First-principles data

Compound & Space group & System & experiment & Functional & Result \\
\hline
B3N2P & Imm2 & biaxially strained by -1.5% in the (100) plane & - & DFT-r2SCAN & lattice constant a 2.800 Å; cell parameter along the b axis 8.296 Å; c 3.888 Å; mass per unit volume 3.362 g cm⁻³; average nearest-neighbor distance ⟨d_NN⟩ 1.623 Å; d_min(B–first shell) 1.574 Å \\
TiIrRhIn & I-4m2 & -1% biaxial strain in the (001) plane & - & DFT-r2SCAN & lattice constant a 4.177 Å; c 7.079 Å; mass per unit volume 12.31 g cm⁻³; average nearest-neighbor distance ⟨d_NN⟩ 2.738 Å; d_min(Ti–first shell) 2.738 Å; maximum first-shell bond length around titanium 2.954 Å \\
Heusler MnCo2Sb & - & - & - & DFT-r2SCAN & lattice constant a 5.973 Å; mass per unit volume 9.180 g cm⁻³; average nearest-neighbor distance ⟨d_NN⟩ 2.587 Å \\
YScIn2N4 & I4/mmm & at 8 GPa & - & DFT-HSE06 & lattice constant a 4.620 Å; c 9.200 Å; mass per unit volume 7.094 g cm⁻³; average nearest-neighbor distance ⟨d_NN⟩ 2.268 Å; d_min(In–first shell) 2.300 Å; maximum first-shell bond length around indium 2.312 Å \\
wurtzite BP & - & - & BP (F-43m): density 2.9 g/cm³ & DFT-r2SCAN & lattice constant a 3.191 Å; c 5.295 Å; mass per unit volume 2.972 g cm⁻³; average nearest-neighbor distance ⟨d_NN⟩ 1.959 Å; average distance d_avg from B to the 4 nearest atoms 1.965 Å \\
MnIn & P6/mmm & - & - & DFT-r2SCAN & lattice constant a 5.607 Å; c 4.697 Å; mass per unit volume 6.613 g cm⁻³; average nearest-neighbor distance ⟨d_NN⟩ 2.820 Å; d_min(In–first shell) 2.804 Å; maximum first-shell bond length around indium 3.237 Å \\
NaLiO2 & P63/mmc & - & - & DFT-r2SCAN & lattice constant a 3.274 Å; c 8.652 Å; mass per unit volume 2.561 g cm⁻³; average nearest-neighbor distance ⟨d_NN⟩ 1.855 Å \\
PbS2 & Pnnm & - & - & DFT-r2SCAN & lattice constant a 5.419 Å; cell parameter along the b axis 7.050 Å; c 4.420 Å; mass per unit volume 5.336 g cm⁻³; average nearest-neighbor distance ⟨d_NN⟩ 2.376 Å \\